First-principles data

compound  symmetry  theory  formation energy per atom [eV atom⁻¹]
orthorhombic AuTlS  Imma  r2SCAN+rVV10  -0.1